| Compound | Symmetry | Case | Functional | Remark | Result | measured |
|---|---|---|---|---|---|---|
| Na2LiSb | P63/mmc | - | LDA (VWN) | - | hole mass (harmonic mean over directions) 0.299 m_e | - |
| α-BeO | - | strained +4.5% in shear between [1-100] and [11-20] | r2SCAN meta-GGA | - | computed band gap 8.43 eV | unstrained BeO (P63mc): band gap = 10.6 eV |
| ordered AlTe0.75S0.25 | No. 8 | - | r2SCAN+D3(BJ)-ATM | doubtful | mean electron effective mass 0.38 m_e | - |
| Mg2ZrCu4Ge | No. 123 | - | DFT (PBEsol) | without LO-TO splitting | highest zone-center phonon frequency 315 cm-1 | - |
| In2Ga2STe3 | P3m1 | - | rVV10 | - | formation energy -0.37 eV/atom | - |
| B2CTe | No. 122 | - | DFT (PBEsol) | - | volume 11.3 Å³/atom | - |
| MoNb2CN2 | No. 139 | - | HSE06 hybrid DFT | - | density of states within about 0.2 eV of the Fermi level 0.402 states/eV per atom | - |
| ZrTiNbN3 | No. 156 | - | DFT (PBEsol) | - | volume 10.5 Å³/atom | - |
| Li4Al3 | Immm | - | DFT (PBEsol) | - | volume 16.2 Å³/atom | - |
| Nb2Sn | No. 65 | - | SG4 | - | formation energy -0.19 eV/atom | - |
| SrIrRhSe6 | No. 149 | - | r2SCAN meta-GGA | without LO-TO splitting | highest zone-center phonon frequency 218 cm-1 | - |
| Nb8Ag3Pd | No. 12 | - | DFT (PBEsol) | - | longitudinal speed of sound in a polycrystal 5.265 km/s; transverse speed of sound in a polycrystal 2.681 km/s; elastic Debye temperature 348.5 K | - |
| La3SnO | No. 221 | - | r2SCAN meta-GGA | - | density of states within about 0.2 eV of the Fermi level 0.933 states/eV per atom | - |
| Ga2AlBN4 | No. 160 | - | rMS-RPBEl | - | mean electron effective mass 0.25 m_e | - |
| Ta6IrPd | No. 139 | - | r2SCAN+SOC | - | density of states within about 0.2 eV of the Fermi level 0.818 states/eV per atom | - |
| TaInSe2 | No. 187 | - | r2SCAN meta-GGA | - | formation energy -0.74 eV/atom | - |
| Ag2SiTe3 | No. 44 | - | DFT (PBEsol) | - | formation energy -0.01 eV/atom | - |
| Mg3Cd4S5Se2 | No. 160 | - | MACE-MPA-0 (machine-learned potential) | - | lowest optical phonon at the zone centre (negative if imaginary) 23.55 cm⁻¹ | - |
| In3Ga2Bi5 | R3m | - | PET-OMAD-S (machine-learned potential) | - | formation energy 0.07 eV/atom | - |
| HfNbGe2 | No. 44 | - | r2SCAN meta-GGA | - | density 8.957 g/cm³; mean distance to the nearest neighbour 2.698 Å; lattice constant a 3.042 Å; lattice constant b 3.875 Å; lattice constant c 13.11 Å; mean distance from the Nb site to its 6 nearest neighbours 2.712 Å | - |
| BiRhI6 | C2 | -2.25% uniaxial strain along [100] | r2SCANh | - | computed band gap 1.81 eV | - |
| CdO2 | No. 205 | at the lattice parameters of ZnO2 | HSE06 hybrid DFT | - | computed smallest direct gap 3.994 eV | - |
| ordered In0.5Al0.25Ga0.25Te | No. 1 | - | r2SCAN meta-GGA | - | lowest optical phonon at the zone centre (negative if imaginary) 23.60 cm⁻¹ | - |
| ordered Rb0.5K0.5Sr0.75Ca0.25P | No. 42 | - | DFT (PBEsol) | without LO-TO splitting | highest zone-center phonon frequency 232 cm-1 | - |